{"compound": "NH3 on the (110) surface of molybdenum precovered with 1.7 (CH3)3CN species per nm²", "system": "1.75 nm² surface supercell", "method": "rev-vdW-DF2", "remark": "this method missed its lab check on clean surfaces; the clean surface's cell may differ in width", "change in adsorption energy from the clean surface (positive if weaker) [eV]": 0.09}
{"compound": "wurtzite ZnO", "space_group": "P63mc", "system": "F on O's site next to a vacancy of O, charge +1", "method": "DFT-r2SCAN", "Bader charge of Zn (one atom 1.2 Å from the defect's centre) [e]": 0.81, "Bader charge of Zn (one atom 2.3 Å from the defect's centre) [e]": 1.27, "Bader charge of Zn (mean over 2 atoms 2.4 Å from the defect's centre) [e]": 0.99, "Bader charge of O (mean over 4 atoms 2.7 Å from the defect's centre) [e]": -1.27, "Bader charge of Zn (one atom 3.3 Å from the defect's centre, the lower in value of 2 sorts there) [e]": 1.04, "Bader charge of Zn (mean over 2 atoms 3.3 Å from the defect's centre, the higher in value of 2 sorts there) [e]": 1.28}
{"compound": "dried amorphous SiO2, with strained, exposed Si and 1.4 free OH per nm²", "system": "O atom (bonded to H and C; donating an H bond to O) of intact adsorbed CF3COOH, coverage 0.69 per nm²", "method": "r2SCAN ΔSCF on r2SCAN+rVV10 geometries", "remark": "not checked against measurements; one small patch, and a learned potential made the glass; the surface is metastable, as it has a lower form; at best metastable, as a reacted form is lower", "initial-state part of the O 1s shift (relative to O bonded to H and C in gaseous CF3COOH) [eV]": 1.15}
{"compound": "gas-phase reaction NbF4(hmds) → NbF4 + hmds", "system": "hmds: bis(trimethylsilyl)amido", "method": "a collision-limit estimate on PBE0-D3(BJ)", "remark": "not checked against measurements", "log10 of an upper bound on the high-pressure rate constant in s⁻¹ (200 °C)": -19.2, "log10 of an upper bound on the high-pressure rate constant in s⁻¹ (300 °C)": -12.1, "log10 of an upper bound on the high-pressure rate constant in s⁻¹ (400 °C)": -7.2}
{"compound": "InGaZnO4 (amorphous)", "system": "Ga atom (bonded to 5 O; 3.86 Å from the defect) at an O vacancy holding two H (charge +2; as one H on metal and a hydroxyl; the missing O was bonded to 1 In, 1 Ga and 1 Zn; nearest metals Ga at 1.8 Å, In at 2.4 Å, Zn at 2.5 Å, Zn at 3.0 Å and Ga at 3.6 Å)", "method": "DFT-r2SCAN", "remark": "such values missed their lab check; a learned potential made the glass", "quadrupole coupling C_Q of ⁷¹Ga [MHz]": -16.4, "field-gradient asymmetry η": 0.45}
{"compound": "substitutional N on a threefold-coordinated Si site with three Si neighbors near the HfO2/Si(001) interface", "system": "0.7 Å deep in Si, interface 2, bottom Si(001)/HfO2 interface", "method": "HISS", "remark": "one site in one model; shallow levels aren't counted", "stable charge across the gap of Si [e]": 0.00}
{"compound": "the gas-phase ion-pair formation e⁻ + As(SiH3)3 → As(SiH3)2⁻ + SiH3⁺ + e⁻", "method": "r2SCAN-D4//ωB97X-D3(BJ)", "remark": "not checked against measurements", "thermochemical threshold energy at 0 K [eV]": 8.89}
{"compound": "gaseous Se(SH)2", "system": "name: bis(sulfanyl)selenium", "method": "ωB97M-V without VV10//ωB97X-D3(BJ)", "dipole moment [D]": 0.04}
{"compound": "pristine rhodium (111) substrate", "system": "O atom (bonded to N) of intact adsorbed N2O, adsorption density 1.01 nm⁻²", "method": "PBEsol ΔSCF on r2SCAN+rVV10 geometries", "remark": "not checked against measurements; at best metastable, as a reacted form is lower", "core-level O 1s binding-energy shift (relative to O bonded to N in gaseous N2O, after adding the adsorbate-free surface's work function) [eV]": -5.80}
{"compound": "gas-phase reaction GaEt2 → GaEt + Et", "method": "ωB97M(2)//PBE0-D3(BJ)", "remark": "not checked against measurements", "bond dissociation enthalpy at 298 K [kJ/mol]": 127.4}
{"compound": "amorphous 2:1:1 indium-gallium-zinc oxide", "system": "In atom (bonded to 5 O at 2.11 to 2.24 Å) (the higher in coupling of 2 such), defect-free quenched configuration #2", "method": "HSE06 on r2SCAN geometries", "remark": "such values missed their lab check, which had only other elements; a learned potential made the glass", "quadrupole coupling C_Q of ¹¹⁵In [MHz]": 242}
{"compound": "gaseous PbF2", "system": "name: lead difluoride", "method": "ωB97M-V without VV10//ωB97X-D3(BJ)", "remark": "not checked against measurements", "mean static electronic polarizability [Å³]": 5.54}
{"compound": "Ta on Mo's site beside O on S's site in free-standing monolayer 2H-MoS2", "method": "DFT-HSE06", "remark": "such sites, shapes and spins missed their lab check", "distance from the Ta atom to its nearest neighbour, O (charge +1) [Å]": 2.01, "Bader charge of the Ta atom (charge +1) [e]": 2.06, "distance from the O atom to its nearest neighbour, Ta (charge +1) [Å]": 2.01, "Bader charge of the O atom (charge +1) [e]": -1.14, "net spin moment (charge 0) [μB]": 1, "distance from the Ta atom to its nearest neighbour, O (charge 0) [Å]": 2.00}
{"compound": "amorphous 4:1:1 indium-gallium-zinc oxide", "system": "Ga atom (bonded to 5 O at 1.83 to 2.08 Å), defect-free quenched configuration #3", "method": "LAK on r2SCAN geometries", "remark": "such values missed their lab check; a learned potential made the glass", "quadrupole coupling C_Q of ⁷¹Ga [MHz]": 13.1}
{"compound": "gas-phase dissociation Rh(allyl)(CO)⁻ → Rh(allyl)⁻ + CO", "method": "ωB97M-V//ωB97X-D3(BJ)", "remark": "not checked against measurements", "dissociation energy at 0 K [eV]": 2.49}
{"compound": "the gas-phase ligand exchange Rh(hfac)(CO)2 + Al(CH3)3 → Rh(CH3)(CO)2 + Al(hfac)(CH3)2", "system": "hfac: hexafluoroacetylacetonate", "method": "ωB97X-D3(BJ)", "reaction entropy at 298 K and 1 bar [J/(mol K)]": 14.5, "zero-point contribution to the reaction enthalpy [kJ/mol]": 0.7}
{"compound": "gaseous CFClI2", "system": "name: chlorofluorodiiodomethane", "method": "binary-encounter-Bethe (BEB) theory on Hartree-Fock orbitals with an ωB97M-V threshold", "remark": "not checked against measurements", "total electron-impact ionization cross section at 10 eV [Å²]": 0.0982, "total electron-impact ionization cross section at 12 eV [Å²]": 1.05, "total electron-impact ionization cross section at 15 eV [Å²]": 3.37, "total electron-impact ionization cross section at 20 eV [Å²]": 6.91, "total electron-impact ionization cross section at 30 eV [Å²]": 11.4, "total electron-impact ionization cross section at 50 eV [Å²]": 14.6}
{"compound": "H dissociation step AlH(N(CH3)2)(ad) → Al(N(CH3)2)(ad) + H(ad) on the Al/Sc-terminated Al3Sc(111) slab", "method": "RPBE//rev-vdW-DF2", "activation barrier from the adsorbed reactant [eV]": 0.23}
{"compound": "adsorbate-free monoclinic HfO2(001) surface", "system": "ordered monolayer of the phosphonic acid C10H6F17O3P (R-PO(OH)2 → RPO3H* + H*, R = 1H,1H,2H,2H-perfluorodecyl, H* on a surface anion), 2.53 molecules/nm², 2 per cell", "method": "r2SCAN+rVV10 on rev-vdW-DF2 geometries", "remark": "this kind of calculation missed its lab check; such changes were mostly too negative; protons moved, so the layer isn't quite the equation's product; includes a rearrangement of the surface", "change in work function on coating (the step in the vacuum level, with no band bending) [eV]": -0.63}
{"compound": "Mo(N(CH3)2) adsorbed on Si-terminated hexagonal MoSi2(10-11)", "method": "r2SCAN+rVV10//rev-vdW-DF2", "remark": "the same calculation in rev-vdW-DF2 missed its lab check", "formation energy (against Mo(s), CH4(g), NH3(g) and H2(g)) [eV]": 1.48}
{"compound": "H2O + GeF3(SiH3) → GeF3(OH) + SiH4 (in water)", "system": "1 M in pure H2O, no dissociation, no explicit solvent waters", "method": "ωB97M-V/C-PCM//B3LYP-D4", "remark": "checked against only a few measurements", "Gibbs energy of reaction at 25 °C [kJ/mol]": 4.0}
{"compound": "pristine tungsten (100) surface", "system": "one impact of a neutral 8 eV He atom, incident along the normal, on a line that passes 0.42 Å from W at the top and 1.76 Å from W 1.5 Å below the top, slab at 0 K, at the moment of the greatest force on the projectile", "method": "PBEsol on r2SCAN geometries", "remark": "not checked against measurements; one trajectory, not a mean", "potential energy (relative to the slab at rest and the projectile far away) [eV]": 7.02}
{"compound": "AlN", "space_group": "P6_3mc", "system": "ordered alloy formed by replacing 1 out of every 8 Al atoms with B, wurtzite, charge-neutral Al7BN8 supercell, space group P3m1, uniaxial tension along [0001], other stress components relaxed", "method": "DFT-PBEsol", "remark": "not checked against measurements; earlier instabilities weren't tested", "change in the ideal tensile strength from the pure host's [%]": -27.8}
{"compound": "V_O filled by two H in amorphous In-Ga-Zn-O, In:Ga:Zn = 5:1:6", "system": "E_F = E_C, 7 sampled sites capable of trapping electrons", "method": "DFT-r2SCAN", "remark": "a learned potential made the glass; not checked against measurements", "share of sites whose stable charge is +2 [%]": 100}